Calculated properties

Formula; System; Method; Remark; Result
bare Ru(0001); reaction MoCp2H2 → MoH(C5H5)2* + H* (MoCp2H2 = bis(cyclopentadienyl)dihydridomolybdenum), 1.01 nm² cell; RPBE//r2SCAN+rVV10; "not checked against measurements; a structure isn't fully relaxed"; energy of the adsorbed products relative to the separated reactants -0.19 eV
Mo(C2H4)Cl4* dissociation into MoCl4* and C2H4* on Mo(110); -; RPBE//rev-vdW-DF2; this method puts whole depositions too far uphill; energy of reaction with all species adsorbed separately -0.90 eV
amorphous SiO2 with 4.1 OH/nm²; reaction MoCl5 → MoCl4* + Cl*, 1.45 nm² cell; optB88-vdW//r2SCAN+rVV10; "not checked against measurements; one patch of a glass that a learned potential made; the slab has a lower form"; energy of the adsorbed products relative to the separated reactants -1.12 eV